DFT results

formula & symmetry & case & theory & remark & result \\
\hline
VF4 & P21/c & - & r2SCAN & - & net magnetic moment μ 0.2 μ_B/atom \\
F6NbZn & #149 & +2.4% equibiaxial strain in (0001) & r2SCAN & - & ε_zz (z normal to the (0001) plane) -1.849 % \\
AsC2SeTi4 & #187 & - & PBEsol & without LO-TO splitting & maximum zone-center phonon frequency (no LO-TO splitting) 604 cm⁻¹ \\
Li4Ta3W3 & #38 & - & r2SCAN+D3(BJ) & - & atomic volume 16 Å³ per atom \\
Mg2SSeTe2Zn2 & #6 & - & PBEsol & - & orientationally averaged effective hole mass (harmonic average) 0.488 m_0; G_H 18.62 GPa; isotropic Young's modulus in the Voigt–Reuss–Hill (VRH) scheme 49.65 GPa; largest normal-mode wavenumber at the simulation cell's Brillouin-zone center 341.1 cm⁻¹; mixing energy relative to Mg2Zn2STe3 and Mg2Zn2SSe3 in the Pmm2 structure 5.396 meV per atom; Poisson's ratio ν_H in the Hill approximation 0.333 \\
Co5In3 & #229 & - & PBEsol & - & DOS within ~0.4 eV of E_F 1.184 states/eV per atom; spin polarisation of the electronic states near the Fermi level -53.03 %; G_H 60.65 GPa; isotropic Young's modulus in the Voigt–Reuss–Hill (VRH) scheme 161.5 GPa; C11 200.2 GPa; C12 139.2 GPa \\
InSbCl6 & P312 & - & BEEF-vdW & - & effective mass of electrons 0.97 m_0 \\
Ga4MgSr & #191 & - & HSE06 & - & atomic volume 21 Å³ per atom \\
Be4CsP3 & #123 & - & LDA & - & atomic volume 16 Å³ per atom \\
AlCdIn3O8Zn & #160 & - & HSE06 & - & formation energy per atom -1.7 eV per atom \\
Ag2AsS3 & #44 & -4.5% equibiaxial strain in (100) & LDA & doubtful & E_strained − E_unstrained 23.81 meV per atom \\
CGe3PbSi3 & #160 & - & PBEsol & without LO-TO splitting & maximum zone-center phonon frequency (no LO-TO splitting) 729 cm⁻¹ \\
MoS6Se2Sn3 & #12 & - & rev-vdW-DF2 & - & atomic volume 25 Å³ per atom \\
Cd4HgSeTe4 & I-4 & -2.4% uniaxial strain along [110] & PET-MAD-S 1.6 (machine-learned potential) & without LO-TO splitting & maximum zone-center phonon frequency (no LO-TO splitting) 168 cm⁻¹ \\
SiZn2 & #225 & +2% equibiaxial strain in (001) & r2SCAN+D4 & - & DOS within ~0.2 eV of E_F 0.192 states/eV per atom; avg. Fermi velocity v_F 10.00 10⁵ m/s; E_strained − E_unstrained 3.811 meV per atom; half-trace of the in-plane stress tensor (compression negative) 1.709 GPa \\
Cd4S6SeZn3 & #160 & under 3 GPa & Stillinger-Weber (force field) & - & lowest zone-center optical phonon frequency (negative if imaginary) 38.71 cm⁻¹ \\